crystal	system	theory	remark	result
hydrogenated amorphous silicon carbide (a-SiC:H, 42 at.% H, Si40C44H60 cell)	reaction Si-CH3 + H2S → Si-SH + CH4 of one molecule with one Si-CH3 bond, one low-TS site: 1.87 Å Si–C bond, target Si with 1 H and 3 C nearest neighbours, departing C with 3 H and 1 Si nearest neighbours at angles of 107°, 112° and 114° to the bond	r2SCAN on r2SCAN+rVV10 geometries	barely checked against measurements; the glass is a bond-switching model; probably about 0.2 eV too low, to judge by coupled cluster on molecules	transition-state energy (relative to the free gas and the empty glass) 2.23 eV; activation barrier (from the molecule's lowest state beside the bond) 1.94 eV
amorphous InGaZnO4	reaction Ga-O + H2O → Ga-OH + H-O of one molecule with one Ga-O bond, mean over 3 typical bonds	r2SCAN+rVV10	barely checked against measurements; a learned potential made the glass; probably about 0.2 eV too low, to judge by coupled cluster on molecules; the search is unsure in glasses with a metal; many such bonds gave no path; at some sites the attacked bond doesn't fully break; at some sites it includes a lasting rearrangement of the glass; at some sites a higher saddle may lie on the way	transition-state energy (relative to the free gas and the empty glass) 1.23 eV
amorphous As2Se3 network	reaction As-Se + HF → As-F + H-Se of one molecule with one As-Se bond, one site chosen for a low-lying TS, d(As–Se) = 2.41 Å, ∠As–Se–As = 89°, 3 Se on the attacked As, 2 As on the leaving Se	r2SCAN+rVV10	barely checked against measurements; a learned potential made the glass; probably about 0.2 eV too low, to judge by coupled cluster on molecules	transition-state energy (relative to the free gas and the empty glass) 0.55 eV; activation barrier (from the molecule's lowest state beside the bond) 1.01 eV
α-cristobalite SiO2(101) slab with 4.9 single Si–OH groups per square nanometer of surface	reaction O-SiH(NMe2)2* + OH → O-SiH(NMe2)(OH)* + NMe2 (ligand's substitution by a radical; following O-H* + SiH(NMe2)3 → O-SiH(NMe2)2* + HNMe2; the grafted Si is bonded to one O of the surface), lateral cell size 1.63 nm²	HSE06-D3(BJ)//r2SCAN+rVV10 with a ωB97M-V cluster correction	not checked against measurements; a higher saddle may lie on the way	transition-state energy (relative to the separated reactants) -1.63 eV; reverse barrier (from the adsorbed products) 0.52 eV; overall barrier (largest rise from any state to a later one, desorption included) 0.73 eV
amorphous Nb2O5	reaction Nb-O + NH3 → Nb-NH2 + H-O of one molecule with one Nb-O bond, at one 1.84 Å bond picked for a low transition state, with the attacked Nb bonded to 5 O, and the leaving O to 2 Nb at an angle of 132° to the bond	PBE0-D3(BJ) on r2SCAN+rVV10 geometries	barely checked against measurements; a learned potential made the glass; other bonds change too; probably about 0.2 eV too low, to judge by coupled cluster on molecules; the search is unsure in glasses with a metal	transition-state energy (relative to the free gas and the empty glass) -0.19 eV; activation barrier (from the molecule's lowest state beside the bond) 1.26 eV
adsorbate-free rutile-type TiO2(110)	ligand transfer O* + MoF6 → O-MoF5* + F*, which hands F to a top Ti atom (originally bonded to 5 O), A = 1.15 nm² per surface cell	rev-vdW-DF2//r2SCAN+rVV10	not checked against measurements; a barrierless path may exist; sensitive to the slab's thickness	transition-state energy (relative to the separated reactants) -0.11 eV; reverse barrier 1.40 eV
amorphous silicon nitride with excess silicon and 13 at.% incorporated H (SiN:H, simulated as Si52N56H16)	reaction Si-H + HCl → Si-Cl + H2 of one molecule with one Si-H bond, for one typical Si–H bond of length 1.48 Å, with Si bound to 1 H and 3 N and the departing H bound to 1 Si	r2SCAN+rVV10	barely checked against measurements; the glass is a bond-switching model; probably about 0.2 eV too low, to judge by coupled cluster on molecules	transition-state energy (relative to the free gas and the empty glass) 1.27 eV; activation barrier (from the molecule's lowest state beside the bond) 1.73 eV
amorphous GeS2	reaction Ge-S + H2 → Ge-H + H-S of one molecule with one Ge-S bond, at one 2.25 Å bond picked for a low transition state, with the attacked Ge bonded to 4 S, and the leaving S to 2 Ge at an angle of 104° to the bond	r2SCAN+rVV10	barely checked against measurements; a learned potential made the glass; other bonds change too; probably about 0.2 eV too low, to judge by coupled cluster on molecules; the highest of 2 saddles; includes a lasting rearrangement of the glass; a higher saddle may lie on the way	transition-state energy (relative to the free gas and the empty glass) 0.64 eV
amorphous Hf2Si2O5N2	reaction Si-O + H2 → Si-H + H-O of one molecule with one Si-O bond, at one 1.59 Å bond picked as typical, with the attacked Si bonded to 2 O and 2 N, and the leaving O to 1 Si and 1 Hf at an angle of 171° to the bond	r2SCAN+rVV10	barely checked against measurements; a learned potential made the glass; other bonds change too; probably about 0.2 eV too low, to judge by coupled cluster on molecules; the search is unsure in glasses with a metal; the attacked bond doesn't fully break	transition-state energy (relative to the free gas and the empty glass) 2.39 eV; activation barrier (from the molecule's lowest state beside the bond) 2.68 eV
bare monoclinic WO3(001)	etch step COF2(g) → COF (on 1 O) + F (on 1 W) (COF2 breaking its C-F bond), 1.08 nm² cell	HSE06-D3(BJ)//r2SCAN+rVV10	not checked against measurements	transition-state energy (relative to the separated reactants) 0.86 eV; reverse barrier 1.06 eV
Si22C22O33H66 supercell representing low-k OSG (SiCOH) with one terminal methyl per Si	reaction Si-O + CH3OH → Si-OCH3 + H-O of one molecule with one Si-O bond, minimum from a search over such bonds	PBE0-D3(BJ) on r2SCAN+rVV10 geometries	barely checked against measurements; the glass is a bond-switching model; probably about 0.2 eV too low, to judge by coupled cluster on molecules	transition-state energy (relative to the free gas and the empty glass) 1.08 eV
amorphous La2Si2O7 network	reaction La-O + NH3 → La-NH2 + H-O of one molecule with one La-O bond, single reaction site chosen for low ETS and low E_product, 2.16 Å bond, first shell of attacked La: 6 O, of leaving O: 3 La, θ at O = 127° and 138° relative to the bond	PBE0-D3(BJ) on r2SCAN+rVV10 geometries	barely checked against measurements; a learned potential made the glass; probably about 0.2 eV too low, to judge by coupled cluster on molecules; the search is unsure in glasses with a metal; the attacked bond doesn't fully break	transition-state energy (relative to the free gas and the empty glass) -0.04 eV; activation barrier (from the molecule's lowest state beside the bond) 1.11 eV
SiBCN glass (H atomic fraction 8%, model stoichiometry Si28B24N54C8H10)	reaction B-N + CH3OH → B-OCH3 + H-N of one molecule with one B-N bond, minimum from a search over such bonds	r2SCAN+rVV10	barely checked against measurements; the glass is a bond-switching model; this glass's gap and easiest reactions may be those of defects; probably about 0.2 eV too low, to judge by coupled cluster on molecules; the molecule may have easier ways to react; the attacked bond doesn't fully break	transition-state energy (relative to the free gas and the empty glass) -0.73 eV
clean InN(0001)-2×2 with In adatoms	reaction N2H4(g) → NH2* + NH2* (dissociative adsorption; NH2 goes to the In rest atom and NH2 to the In adatom) at an adatom and the nearest rest atom (bare In and bare In), 1.30 nm² cell	RPBE//r2SCAN+rVV10	r2SCAN+rVV10 missed its lab check on barriers; a structure isn't fully relaxed; its electronic state is in doubt	transition-state energy (relative to the separated reactants) -0.34 eV
amorphous GeSe2 network	reaction Ge-Se + H2S → Ge-SH + H-Se of one molecule with one Ge-Se bond, one site chosen for a low-lying TS, d(Ge–Se) = 2.44 Å, ∠Ge–Se–Ge = 94°, 2 Se on the attacked Ge, 2 Ge on the leaving Se	r2SCAN+rVV10	barely checked against measurements; a learned potential made the glass; probably about 0.2 eV too low, to judge by coupled cluster on molecules; the attacked bond doesn't fully break	transition-state energy (relative to the free gas and the empty glass) 0.40 eV; activation barrier (from the molecule's lowest state beside the bond) 0.52 eV
amorphous SiO2 network averaging 1/6 OH group per Si atom (model stoichiometry Si36O75H6)	reaction Si-O + CH3OH → Si-OCH3 + H-O of one molecule with one Si-O bond, attack on Si bonded to 4 O, cleaving one typical 1.64 Å bond to O that bridges 2 Si at 132°	r2SCAN+rVV10	barely checked against measurements; the glass is a bond-switching model; probably about 0.2 eV too low, to judge by coupled cluster on molecules; leaves out any barrier to the bond's final parting; includes a lasting rearrangement of the glass	transition-state energy (relative to the free gas and the empty glass) 1.54 eV
borophosphosilicate glass (Si28B6P4O75, B:P:Si = 3:2:14)	reaction B-O + CH3OH → B-OCH3 + H-O of one molecule with one B-O bond, single site picked for low TS energy, d(B–O) = 1.38 Å, attacked B coordination 3 O, leaving O coordination 1 B + 1 Si, ∠B–O–Si = 127°	r2SCAN+rVV10	barely checked against measurements; the glass is a bond-switching model; probably about 0.2 eV too low, to judge by coupled cluster on molecules	transition-state energy (relative to the free gas and the empty glass) 0.30 eV; activation barrier (from the molecule's lowest state beside the bond) 0.98 eV
(0001) surface of β-Si3N4 covered with NH2 (6.0 nm⁻²) and NH (6.0 nm⁻²)	reaction N-InMe2* + N2H4 → N-InMe(NHNH2)* + CH4 (co-reactant's ligand exchange; following N-H* + InMe3 → N-InMe2* + CH4; the grafted In is bonded to one N and two NH2 of the surface), lateral cell size 1.50 nm²	r2SCAN+rVV10	this method missed its lab check on barriers	transition-state energy (relative to the separated reactants) 0.70 eV; reverse barrier (from the adsorbed products) 1.44 eV
amorphous GeSe	reaction Ge-Ge + H2O → Ge-OH + H-Ge of one molecule with one Ge-Ge bond, at one 2.65 Å bond picked for a low transition state, with the attacked Ge bonded to 2 Se and 2 Ge, and the leaving Ge to 2 Se and 2 Ge at angles of 99°, 108° and 140° to the bond	r2SCAN on r2SCAN+rVV10 geometries	barely checked against measurements; a learned potential made the glass; probably about 0.2 eV too low, to judge by coupled cluster on molecules; the highest of 2 saddles	transition-state energy (relative to the free gas and the empty glass) 1.06 eV; activation barrier (from the molecule's lowest state beside the bond) 0.81 eV
amorphous LaAlO3	reaction Al-O + H2S → Al-SH + H-O of one molecule with one Al-O bond, at one 1.73 Å bond picked for a low transition state, with the attacked Al bonded to 4 O, and the leaving O to 2 Al and 1 La at angles of 114° and 138° to the bond	r2SCAN on r2SCAN+rVV10 geometries	barely checked against measurements; a learned potential made the glass; other bonds change too; probably about 0.2 eV too low, to judge by coupled cluster on molecules; the search is unsure in glasses with a metal; the attacked bond doesn't fully break; includes a lasting rearrangement of the glass	transition-state energy (relative to the free gas and the empty glass) 1.49 eV
amorphous La2Hf2O7 network	reaction Hf-O + H2 → Hf-H + H-O of one molecule with one Hf-O bond, minimum from a search over such bonds	r2SCAN+rVV10	barely checked against measurements; a learned potential made the glass; probably about 0.2 eV too low, to judge by coupled cluster on molecules; the search is unsure in glasses with a metal; the molecule may have easier ways to react; the energy may include a settling of the glass	transition-state energy (relative to the free gas and the empty glass) 0.52 eV
amorphous ZnSnO3	reaction Zn-O + H2O → Zn-OH + H-O of one molecule with one Zn-O bond, at one 2.06 Å bond picked as typical, with the attacked Zn bonded to 4 O, and the leaving O to 3 Zn and 1 Sn at angles of 86°, 109° and 118° to the bond	PBE0-D3(BJ) on r2SCAN+rVV10 geometries	barely checked against measurements; a learned potential made the glass; other bonds change too; probably about 0.2 eV too low, to judge by coupled cluster on molecules; the search is unsure in glasses with a metal	transition-state energy (relative to the free gas and the empty glass) 1.12 eV
amorphous CaMgSi2O6 network	reaction Mg-O + NH3 → Mg-NH2 + H-O of one molecule with one Mg-O bond, at one 2.1 Å bond picked for a low transition state, with the attacked Mg bonded to 5 O, and the leaving O to 1 Si, 2 Mg and 1 Ca at angles of 94°, 96° and 163° to the bond	r2SCAN+rVV10	barely checked against measurements; a learned potential made the glass; other bonds change too; probably about 0.2 eV too low, to judge by coupled cluster on molecules; the search is unsure in glasses with a metal	transition-state energy (relative to the free gas and the empty glass) 0.81 eV; activation barrier (from the molecule's lowest state beside the bond) 1.29 eV
amorphous Al3O3N network	reaction Al-N + H2 → Al-H + H-N of one molecule with one Al-N bond, Al–N 1.97 Å, one bond taken as typical, target Al linked to 3 O and 2 N, outgoing N linked to 4 Al at 88°/98°/124° to the bond	PBE0-D3(BJ) on r2SCAN+rVV10 geometries	barely checked against measurements; a learned potential made the glass; other bonds change too; probably about 0.2 eV too low, to judge by coupled cluster on molecules; the search is unsure in glasses with a metal	transition-state energy (relative to the free gas and the empty glass) 2.55 eV; activation barrier (from the molecule's lowest state beside the bond) 1.71 eV
amorphous Zn2SiO4 network	reaction Si-O + NH3 → Si-NH2 + H-O of one molecule with one Si-O bond, mean value for 3 representative bonds	rev-vdW-DF2 on r2SCAN+rVV10 geometries	barely checked against measurements; a learned potential made the glass; probably about 0.2 eV too low, to judge by coupled cluster on molecules; the search is unsure in glasses with a metal; at some sites the attacked bond doesn't fully break; at some sites a higher saddle may lie on the way	transition-state energy (relative to the free gas and the empty glass) 2.05 eV
Br-terminated Si(100)-(2×1), one Br per dimer atom	etch step (*Si)2(*SiBr)SiBr + Cl(g) → (*Si)2SiBrCl + *SiBr• (Cl• breaking the Si-Si dimer bond), A = 1.18 nm² per surface cell	r2SCAN+rVV10	this method missed its lab check on barriers; a barrierless path may exist; semilocal DFT tends to lower or remove radicals' barriers; without the halogen atom's spin-orbit coupling	transition-state energy (relative to the separated reactants) -0.09 eV
surface-fluorinated monoclinic HfO2(-111) (F coverage: 18.3 atoms/nm²)	ligand transfer F* + TiCl4 → Cl* + TiFCl3, which hands Cl to a top Hf atom (originally bonded to 5 F and 3 O; already with 2 Cl in place of as many F; already 2.8 Å from its original site), A = 1.31 nm² per surface cell	ωB97M-V//r2SCAN+rVV10	r2SCAN+rVV10 missed its lab check on barriers; a higher saddle may lie on the way; a lower path may exist; the barrier may be largely the molecule's release from another site; the starting surface has a lower form; the surface is metastable, as it has a lower form	transition-state energy (relative to the separated reactants) 0.33 eV; reverse barrier (from an intermediate) 0.05 eV
amorphous Si2N2O	reaction Si-O + CH3OH → Si-OCH3 + H-O of one molecule with one Si-O bond, at one 1.63 Å bond picked for a low transition state and for a low product, with the attacked Si bonded to 3 O and 1 N, and the leaving O to 2 Si at an angle of 120° to the bond	PBE0-D3(BJ) on r2SCAN+rVV10 geometries	barely checked against measurements; a learned potential made the glass; probably about 0.2 eV too low, to judge by coupled cluster on molecules; the attacked bond doesn't fully break	transition-state energy (relative to the free gas and the empty glass) 0.30 eV; activation barrier (from the molecule's lowest state beside the bond) 0.95 eV
mono-H-terminated Ge(111), one H per top-layer Ge	etch step I(g) → I (on its neighbour Ge), with the surface's Ge-Ge (the named bond) parted, which frees GeI3 (the first reaction of I• near the Ge-Ge back bond of (*Ge)GeI3), A = 1.25 nm² per surface cell	r2SCAN+rVV10	this method missed its lab check on barriers; a barrierless path may exist; a lower path may exist; another bond may react more easily; semilocal DFT tends to lower or remove radicals' barriers; without the halogen atom's spin-orbit coupling	transition-state energy (relative to the separated reactants) 0.18 eV
porous organosilicate glass (SiCOH) with two methyl groups to three Si (modelled as Si27C18O45H54)	reaction Si-CH3 + H2S → Si-SH + CH4 of one molecule with one Si-CH3 bond, lowest found in a search over such bonds	rev-vdW-DF2 on r2SCAN+rVV10 geometries	barely checked against measurements; the glass is a bond-switching model; probably about 0.2 eV too low, to judge by coupled cluster on molecules	transition-state energy (relative to the free gas and the empty glass) 2.06 eV
amorphous Si44O66 cell representing SiOₓ at x = 1.5	reaction Si-O + NH3 → Si-NH2 + H-O of one molecule with one Si-O bond, attack on Si bonded to 4 O, cleaving one typical 1.61 Å bond to O that bridges 2 Si at 165°	rev-vdW-DF2 on r2SCAN+rVV10 geometries	barely checked against measurements; the glass is a bond-switching model; probably about 0.2 eV too low, to judge by coupled cluster on molecules	transition-state energy (relative to the free gas and the empty glass) 1.96 eV
borosilicate glass with an atomic ratio B:Si = 4:15 (modeled as Si30B8O72)	reaction Si-O + H2 → Si-H + H-O of one molecule with one Si-O bond, attack on Si bonded to 4 O, cleaving one typical 1.63 Å bond to O that bridges 2 Si at 126°	rev-vdW-DF2 on r2SCAN+rVV10 geometries	barely checked against measurements; the glass is a bond-switching model; probably about 0.2 eV too low, to judge by coupled cluster on molecules	transition-state energy (relative to the free gas and the empty glass) 2.54 eV; activation barrier (from the molecule's lowest state beside the bond) 2.59 eV